DFT results

Within SG4, a neutral vacancy on the indium sublattice (V(In)) in AgCu3In [P-1, #2] (30-atom cell, from the pure elements) (remark: doubtful: it includes the strain energy of another functional's geometry) is found to have a formation energy of 1.7 eV.
The neutral oxygen interstitial (O(i)) in Y3Zn11 [C2/m, #12] (28-atom cell, Y-rich) was studied in hybrid DFT (HSE06) (remark: doubtful: it includes the strain energy of another functional's geometry), where its formation energy equals -3.1 eV.
A neutral vacancy on the silver sublattice (V(Ag)) in Ag4BiSb [F-43m, #216] (24-atom cell, from the pure elements) was studied in r2SCAN+SOC (remark: doubtful), where its formation energy equals 0.4 eV.
Within DFT (PBEsol), a neutral Ni vacancy (site 3 of 3) in Y4Ni3Bi8 [P-4m2] (30-atom cell, from the pure elements) is found to have a formation energy of 0.5 eV.
Within PET-OMat-S (machine-learned potential), a neutral tellurium-on-mercury antisite (Te(Hg)) (site 2 of 2) in MgHg3Te4 [Pmn2_1, #31] (32-atom cell, from the pure elements) is found to have a formation energy of 1.4 eV.
A neutral P-on-Rh antisite (4-fold site) in LaRh2P2 [I4/mmm] (30-atom cell, from the pure elements) was studied in DFT (r2SCAN), where its formation energy equals 1.7 eV.
A neutral vacancy on the zinc sublattice (V(Zn)) (site 3 of 4) in Ta3MoZn8 [P3m1, #156] (36-atom cell, from the pure elements) was studied in hybrid DFT (HSE06) (remark: doubtful: it includes the strain energy of another functional's geometry), where its formation energy equals 1.9 eV.
A neutral vacancy on the oxygen sublattice (V(O)) in SnZrO3 [R-3, #148] (40-atom cell, from the pure elements) was studied in r2SCAN+rVV10, where its formation energy equals 5.9 eV.
A neutral calcium interstitial (Ca(i)) in Ca3Mg4La [P4/mmm, #123] (32-atom cell, from the pure elements) was studied in DFT (LDA) (remark: doubtful: it includes the strain energy of another functional's geometry), where its formation energy equals 1.4 eV.
Within DFT (PBEsol), a neutral germanium-on-gallium antisite (Ge(Ga)) in Ca5GaGe2 [I4/mcm, #140] (32-atom cell, from the pure elements) is found to have a formation energy of -0.8 eV.
A neutral vacancy on the barium sublattice (V(Ba)) in Ba2PdCu3Sb4 [P-4m2, #115] (30-atom cell, from the pure elements) was studied in PET-OMat-S (machine-learned potential), where its formation energy equals 3.4 eV.
A neutral vacancy on the silver sublattice (V(Ag)) (site 1 of 3) in LaAg6Al6 [C2/m, #12] (26-atom cell, from the pure elements) was studied in DFT (PBEsol), where its formation energy equals 0.9 eV.
Within hybrid DFT (HSE06), a neutral vacancy on the carbon sublattice (V(C)) (site 2 of 6) in TiMoSiC3 [P3m1, #156] (48-atom cell, from the pure elements) (remark: doubtful: it includes the strain energy of another functional's geometry) is found to have a formation energy of -0.4 eV.
A neutral O interstitial in La3YSb4 [Cmmm] (32-atom cell, from the pure elements) was studied in DFT (PBEsol), where its formation energy equals -2.6 eV.
A neutral vacancy on the molybdenum sublattice (v(Mo)) in V2MoSi [P4_2/mmc, #131] (32-atom cell, from the pure elements) was studied in MS0 (remark: doubtful: it includes the strain energy of another functional's geometry), where its formation energy equals 2.7 eV.
A neutral vacancy on the sulfur sublattice (v(S)) (site 6 of 7) in W3VS7Se [P3m1, #156] (36-atom cell, from the pure elements) was studied in PET-OMat-S (machine-learned potential) (remark: doubtful: it includes the strain energy of another functional's geometry), where its formation energy equals 3.1 eV.
A neutral tin-on-manganese antisite (Sn(Mn)) in Mn2Pd4InSn [R-3m, #166] (32-atom cell, from the pure elements) was studied in DFT (PBEsol), where its formation energy equals -0.1 eV.
Within DFT (PBEsol), a neutral molybdenum-on-titanium antisite (Mo(Ti)) (site 1 of 2) in Ti4NbMo3C4 [R3m, #160] (24-atom cell, from the pure elements) is found to have a formation energy of 1.0 eV.
Within MACE-MPA-0+D3(BJ) (machine-learned potential), a neutral Pb vacancy in La2PbCl2 [P-3m1] (30-atom cell, from the pure elements) is found to have a formation energy of 2.4 eV.
A neutral vacancy on the molybdenum sublattice (V(Mo)) (site 2 of 3) in a sheet of NbMo3S8 (36-atom cell, from the pure elements) was studied in hybrid DFT (HSE06) (remark: doubtful: it includes the strain energy of another functional's geometry), where its formation energy equals 8.0 eV.
A neutral arsenic-on-iridium antisite (As(Ir)) (site 1 of 3) in La2Ir4CoAs3 [P-4m2, #115] (30-atom cell, from the pure elements) was studied in DFT (r2SCAN) (remark: doubtful), where its formation energy equals 1.6 eV.
Within DFT (LDA), a neutral N vacancy in In4NP3 [Pmm2] (32-atom cell, from the pure elements) is found to have a formation energy of 1.5 eV.
A neutral vacancy on the francium sublattice (V(Fr)) in Fr2HgF6 [Fm-3m, #225] (36-atom cell, from the pure elements) was studied in DFT (r2SCAN) (remark: doubtful), where its formation energy equals 6.5 eV.
Within DFT (PBEsol), a neutral O vacancy (site 3 of 3) in Sr2AlBiO6 [P21/c] (40-atom cell, from the pure elements) is found to have a formation energy of 2.0 eV.
Within PET-MAD-S 1.6 (machine-learned potential), a neutral vacancy on the zinc sublattice (V(Zn)) (site 1 of 4) in HgZn2S2Se [P3m1, #156] (36-atom cell, from the pure elements) is found to have a formation energy of 3.5 eV.
Within PET-MAD-S 1.6 (machine-learned potential), the neutral argon interstitial (Ar(i)) in AuSb [Fm-3m, #225] (32-atom cell, Sb-rich) is found to have a formation energy of 2.1 eV.
A neutral vacancy on the rubidium sublattice (V(Rb)) in Rb2GeCl4Br2 [I4/mmm, #139] (36-atom cell, from the pure elements) was studied in WC (remark: doubtful: it includes the strain energy of another functional's geometry), where its formation energy equals 4.9 eV.
A neutral Co-on-V antisite in V2Co2Au [P4/mbm] (30-atom cell, from the pure elements) was studied in DFT (r2SCAN) (remark: doubtful: the cells may be in different spin or electronic states, so their differences needn't come from the stated change), where its formation energy equals 0.4 eV.
A neutral tantalum-on-lanthanum antisite (Ta(La)) in LaTa3O9 [Pnma, #62] (52-atom cell, from the pure elements) was studied in r2SCAN+rVV10 (remark: doubtful: it includes the strain energy of another functional's geometry), where its formation energy equals 6.8 eV.
Within r2SCAN+SOC, a neutral In vacancy (next to 4 As) in In3Al3N2As4 [P3m1] (36-atom cell, from the pure elements) (remark: doubtful: it includes the strain energy of another functional's geometry) is found to have a formation energy of 2.1 eV.
The neutral carbon interstitial (C(i)) in CoAl4 [I4/mmm, #139] (25-atom cell, Co-rich) was studied in DFT (PBEsol), where its formation energy equals 1.0 eV.
Within DFT (r2SCAN), a neutral vacancy on the indium sublattice (V(In)) in AgZn4In [F-43m, #216] (24-atom cell, from the pure elements) (remark: doubtful) is found to have a formation energy of -0.1 eV.